Computed values

The (001) surface of Ti2V3C4 (space group C2/m) (12.7 Å film) was studied in vdW-DF3-opt1, where its E_vac − E_F equals 3.34 eV.

Within PBEsol, ordered PbTe0.875Se0.125 (space group Fmm2) is found to have a ρ of 8.214 g/cm³, an average nearest-neighbour interatomic distance of 3.179 angstrom, an a of 8.886 angstrom, a length of lattice vector b of 15.57 angstrom, a c of 15.37 angstrom and an average distance from Te to its 6 nearest neighbors of 3.234 angstrom.

Within HSE06, a (110)-oriented surface of HfTi4MoN6 (space group C2/m) (8.6 Å film) (remark: doubtful: it includes the strain energy of another functional's geometry) is found to have an E_surf of 2.17 J/m2.

A sheet of In2Ga4Te3S3 was studied in PBEsol+D3 (remark: doubtful), where its electron affinity χ equals 4.25 eV.

BaSn2Te3 (space group C2/c) was studied in TPSS (remark: doubtful), where its hole effective mass (harmonic mean over directions) equals 0.328 m₀.

Within r2SCAN, CsK2OsO4 (space group I-4m2) is found to have an a of 6.435 angstrom, a c of 7.676 angstrom, a ρ of 4.862 g/cm³, an average nearest-neighbour interatomic distance of 2.239 angstrom and a smallest interatomic separation of 1.837 angstrom.

A sulfur-for-iodine substitution (S_I) in a sheet of CaTlTeI (1 in 9) was studied in PBEsol (remark: doubtful), where its ionization potential equals 5.93 eV.

Within r2SCAN, a neutral scandium-site vacancy (V_Sc) in Sc4Sn3 (space group I-43d) (28-atom cell) is found to have an avg. 1NN radial relaxation around the defect (+ outward, − inward) of -0.051 angstrom and a largest displacement of a host atom of 0.215 angstrom.

Within AM05, Pb substituting for Al (site 1 of 2) in InAl2As3 (space group Cc) (1 in 12) (remark: doubtful: it includes the strain energy of another functional's geometry) is found to have a substitution energy E_sub of 1.68 eV.

A (010)-oriented surface of Pb4SnSe2Te3 (space group Imm2) (12.6 Å film) was studied in r²SCAN+rVV10 (remark: doubtful: the k-points may have missed a band edge, or a crossing of bands), where its theoretical energy band gap equals 1.18 eV.

SrRh2As2 (space group I4/mmm) was studied in r²SCAN+SOC, where its D(E) averaged from about 0.2 eV below to about 0.2 eV above E_F equals 0.647 states/eV per atom.

Within r²SCAN+D3(BJ)-ATM, a titanium-for-hafnium substitution (Ti_Hf) in HfTaV2Ge2 (space group P4mm) (1 in 4) is found to have a D(E) averaged from about 0.4 eV below to about 0.4 eV above E_F of 0.435 states/eV per atom.